DFT results

* amorphous Si3N4 with 4.3 NH2 and 4.3 NH per nm², reaction [C6H4N3]* + HfCl4 → Cl* + [C6H4N3]HfCl3 at a full inhibitor layer of benzotriazole (bound by benzotriazole + NH2* → C6H4N3* + NH3; 3.4 per nm²), less one molecule per cell,, 1.16 nm² cell, gas at 10 Pa: transition-state theory on HSE06-D3(BJ)//r²SCAN+rVV10 (remark: not checked against measurements; its edge-sharing tetrahedra may be unusually reactive; one patch of a glass that a learned potential made; the slab has a lower form; with estimated vibrations) Arrhenius activation energy for desorption of the gaseous product at 250 °C 1.42 eV, log10 of the rate coefficient for desorption of the gaseous product in s⁻¹ at 250 °C 6.7
* SiOCH, modeled as methylated amorphous SiO$_{2}$ with 2.8 Si-CH$_{3}$ and 1.4 OH per nm², reaction O-H* + Mo(MeCp)(CO)2(NO) → O-Mo(CO)2(NO)* + MeCpH (Mo(MeCp)(CO)2(NO) = dicarbonyl(methylcyclopentadienyl)(nitrosyl)molybdenum), surface cell area 1.45 nm², p = 10 Pa: transition-state theory on r²SCAN+rVV10 (remark: not checked against measurements; one patch of a glass that a learned potential made; the slab may have a lower form) Arrhenius activation energy for desorption of the gaseous product at 250 °C 1.05 eV, base-10 logarithm of the Arrhenius A factor for release of the gaseous product from the surface, in s⁻¹, at 250 °C 18.5, log10 of the rate coefficient for desorption of the gaseous product in s⁻¹ at 250 °C 8.4
* amorphous HfO2 with 6.7 OH per nm², reaction [C4H9S]* + HfI4 → I* + [C4H9S]HfI3 at a full inhibitor layer of butanethiol (bound by BuSH + OH* → C4H9S* + H2O; 3.3 per nm²), 1.19 nm² cell, gas at 10 Pa: transition-state theory on rev-vdW-DF2//r²SCAN+rVV10 (remark: not checked against measurements; in the adsorbed product the ligand only bridges to the surface; one patch of a glass that a learned potential made; with estimated vibrations) Arrhenius activation energy for desorption of the gaseous product at 250 °C 0.79 eV, log10 of the rate coefficient for desorption of the gaseous product in s⁻¹ at 250 °C 13.0
* clean copper (111) surface, reaction [C4H9S]* + MoO2Cl2 → Cl* + [C4H9S]MoO2Cl at a full inhibitor layer of butanethiol (bound by BuSH → C4H9S* + ½ H2; 6.1 per nm²), less one molecule per cell,, surface cell area 1.48 nm², p = 10 Pa: transition-state theory on r²SCAN+rVV10 (remark: not checked against measurements; with estimated vibrations) Arrhenius activation energy for desorption of the gaseous product at 400 °C 1.32 eV, base-10 logarithm of the Arrhenius A factor for release of the gaseous product from the surface, in s⁻¹, at 400 °C 18.2, log10 of the rate coefficient for desorption of the gaseous product in s⁻¹ at 400 °C 8.3
* amorphous Al$_{2}$O$_{3}$ with 7.2 OH/nm², reaction O-H* + MoO2Cl2 → O-MoO2Cl* + HCl at a full inhibitor layer of butylamine (bound by BuNH2 + OH* → C4H10N* + H2O; 3.6 per nm²), less one molecule per cell,, surface cell area 1.11 nm², p = 10 Pa: transition-state theory on ωB97M-V//r²SCAN+rVV10 (remark: not checked against measurements; one patch of a glass that a learned potential made; the separated products may be too high; the slab has a lower form; with estimated vibrations) Arrhenius activation energy for desorption of the gaseous product at 400 °C 0.57 eV, log10 of the rate coefficient for desorption of the gaseous product in s⁻¹ at 400 °C 11.5
* Cu2O(100) with 5.6 bridging OH per nm² (a model of copper's native oxide), reaction O-H* + Hf(NMe2)4 → O-Hf(NMe2)3* + HNMe2 (Hf(NMe2)4 = tetrakis(dimethylamido)hafnium) at a full inhibitor layer of bis(dimethylamino)dimethylsilane (bound by SiMe2(NMe2)2 + H* → SiC4H12N* + C2H7N; 1.4 per nm²), 1.43 nm² cell, gas at 10 Pa: transition-state theory on optB88-vdW//r²SCAN+rVV10 (remark: not checked against measurements; with estimated vibrations) Arrhenius activation energy for desorption of the gaseous product at 250 °C 0.44 eV, log10 of the rate coefficient for desorption of the gaseous product in s⁻¹ at 250 °C 12.6
* AlN(0001) with 0.75 ML NH$_{2}$ + 0.25 ML NH$_{3}$ on the surface Al atoms, reaction N-H* + HfCl4 → N-HfCl3* + HCl, surface cell area 1.00 nm², p = 10 Pa: transition-state theory on ωB97M-V//r²SCAN+rVV10 (remark: not checked against measurements; the polar slab has an unscreened field) Arrhenius activation energy for desorption of the gaseous product at 250 °C 0.33 eV, log10 of the rate coefficient for desorption of the gaseous product in s⁻¹ at 250 °C 11.7
* amorphous Si$_{2}$N$_{2}$O surface terminated with 1.7 NH$_{2}$, 3.4 OH and 3.4 NH groups per nm², reaction O-H* + MoF6 → O-MoF5* + HF, surface cell area 1.18 nm², p = 10 Pa: transition-state theory on HSE06-D3(BJ)//r²SCAN+rVV10 (remark: not checked against measurements; its edge-sharing tetrahedra may be unusually reactive; one patch of a glass that a learned potential made; the slab has a lower form) Arrhenius activation energy for desorption of the gaseous product at 250 °C 0.44 eV, log10 of the rate coefficient for desorption of the gaseous product in s⁻¹ at 250 °C 11.6
* clean ruthenium (0001) surface, reaction CH3O3S* + H2 → MeSO3H + H* at a full inhibitor layer of methanesulfonic acid (bound by MeSO3H → CH3SO3* + ½ H2; 5.7 per nm²), surface cell area 1.57 nm², p = 10 Pa: transition-state theory on r²SCAN+rVV10 (remark: this method missed its lab check on layers' densities and losses; the reference surface relaxed to a lower form) Arrhenius activation energy for desorption of the gaseous product at 250 °C 1.35 eV, base-10 logarithm of the Arrhenius A factor for release of the gaseous product from the surface, in s⁻¹, at 250 °C 18.7, log10 of the rate coefficient for desorption of the gaseous product in s⁻¹ at 250 °C 5.7
* OH-terminated wz-CoO(0001), 5.7 bridge-bonded OH per nm², a model for cobalt's native oxide, reaction OH* + BuSH → SBu* + H2O (BuSH = butanethiol), surface cell area 1.40 nm², p = 10 Pa: transition-state theory on HSE06-D3(BJ)//r²SCAN+rVV10 (remark: not checked against measurements) Arrhenius activation energy for desorption of the gaseous product at 250 °C 0.63 eV, log10 of the rate coefficient for desorption of the gaseous product in s⁻¹ at 250 °C 10.0
* clean tungsten (110) surface, reaction [C4H10N]* + MoCl5 → Cl* + [C4H10N]MoCl4 at a full inhibitor layer of butylamine (bound by BuNH2 → C4H10N* + ½ H2; 6.1 per nm²), surface cell area 1.48 nm², p = 10 Pa: transition-state theory on r²SCAN+rVV10 (remark: not checked against measurements; each molecule is taken to wait as the bound ion; other bonds change too; with estimated vibrations) Arrhenius activation energy for desorption of the gaseous product at 400 °C 1.12 eV, base-10 logarithm of the Arrhenius A factor for release of the gaseous product from the surface, in s⁻¹, at 400 °C 20.4, log10 of the rate coefficient for desorption of the gaseous product in s⁻¹ at 400 °C 12.1
* native oxide of molybdenum, modeled as amorphous MoO$_{3}$ with 4.1 OH per nm², reaction O-H* + Hf(NMe2)4 → O-Hf(NMe2)3* + HNMe2 (Hf(NMe2)4 = tetrakis(dimethylamido)hafnium) at a full inhibitor layer of butanethiol (bound by BuSH + OH* → C4H9S* + H2O; 4.1 per nm²), less one molecule per cell,, surface cell area 1.46 nm², p = 10 Pa: transition-state theory on HSE06-D3(BJ)//r²SCAN+rVV10 (remark: not checked against measurements; an upper limit; one patch of a glass that a learned potential made; with estimated vibrations) Arrhenius activation energy for desorption of the gaseous product at 250 °C 0.81 eV, log10 of the rate coefficient for desorption of the gaseous product in s⁻¹ at 250 °C 10.9, log10 of the reaction probability at 250 °C 0.0
* hydroxylated ($\bar{1}$11) surface of monoclinic ZrO$_{2}$, with 4.5 bridging OH groups per nm², reaction C4H12NOSi* + H2 → C4H13NOSi + H* at a full inhibitor layer of bis(dimethylamino)dimethylsilane (bound by SiMe2(NMe2)2 + H* → SiC4H12N* + C2H7N; 2.3 per nm²), surface cell area 1.33 nm², p = 10 Pa: transition-state theory on r²SCAN+rVV10 (remark: this method missed its lab check on layers' densities and losses; other bonds change too; with estimated vibrations) Arrhenius activation energy for desorption of the gaseous product at 250 °C 1.18 eV, base-10 logarithm of the Arrhenius A factor for release of the gaseous product from the surface, in s⁻¹, at 250 °C 21.2, log10 of the rate coefficient for desorption of the gaseous product in s⁻¹ at 250 °C 9.8
* amorphous InGaZnO$_{4}$ with 6.9 OH/nm², reaction C3H9OSi* + H* → C3H10OSi at a full inhibitor layer of (dimethylamino)trimethylsilane (bound by SiMe3(NMe2) + H* → SiC3H9* + C2H7N; 3.4 per nm²), 1.16 nm² of surface per supercell: transition-state theory on ωB97M-V//r²SCAN+rVV10 (remark: r2SCAN+rVV10 missed its lab check on layers' densities and losses; one patch of a glass that a learned potential made; the slab has a lower form) Arrhenius activation energy for desorption of the gaseous product at 250 °C 1.48 eV, log10 of the rate coefficient for desorption of the gaseous product in s⁻¹ at 250 °C 3.7
* TiN(111) with θ(O) = 1 at the next N sites and θ(H) = 1/3 on top of the O, reaction OH* + aniline → NHPh* + H2O, surface cell area 0.93 nm², p = 10 Pa: transition-state theory on rev-vdW-DF2//r²SCAN+rVV10 (remark: not checked against measurements) Arrhenius activation energy for desorption of the gaseous product at 250 °C 0.54 eV, log10 of the rate coefficient for desorption of the gaseous product in s⁻¹ at 250 °C 10.6
* amorphous WO$_{3}$ slab with a surface OH density of 4.1 per nm², modeling the native oxide on tungsten, reaction C2H3O2* + H* → AcOH at a full inhibitor layer of acetic acid (bound by AcOH + OH* → C2H3O2* + H2O; 3.4 per nm²), 1.46 nm² of surface per supercell: transition-state theory on r²SCAN+rVV10 (remark: this method missed its lab check on layers' densities and losses; one patch of a glass that a learned potential made) Arrhenius activation energy for desorption of the gaseous product at 250 °C 0.74 eV, base-10 logarithm of the Arrhenius A factor for release of the gaseous product from the surface, in s⁻¹, at 250 °C 18.3, log10 of the rate coefficient for desorption of the gaseous product in s⁻¹ at 250 °C 11.1